amorphous SiO2 with 4.1 Si-CH3 per nm², C atom (in C5H8O2; bonded to O and 3 C; C-O 1.40 Å, C-C 1.50 to 1.52 Å) of reacted acetylacetone (enol) (turned into C6H11O2 (with CH3 from the slab, on Si)), coverage 0.69 per nm²
functional: r2SCAN ΔSCF on r2SCAN+rVV10 geometries
remark: its lab check passed, but had no case like this; one small patch, and a learned potential made the glass; other products may be lower
core-level C 1s binding energy (from the vacuum level of the adsorbate-free surface, calibrated to one measured line): 291.05 eV